Computed values

According to ωB97X-D3(BJ), gaseous ReBr2 (name: rhenium dibromide) has a center–ligand internuclear distance R(Re–Br) of 2.420 Å and a Br–Re–Br valence angle of 180 deg.